An ordered monolayer of the carboxylic acid C7HF5O2 (R-COOH → RCOO* + ½ H2, R = pentafluorophenyl) on pristine Ni(111) (3.21 molecules/nm², 2 per cell) was studied in BEEF-vdW on rev-vdW-DF2 geometries (remark: not checked against measurements; uncertain by about 0.2 μB), where its change in the ferromagnetic slab's spin moment on coating equals 0.2 μB per molecule.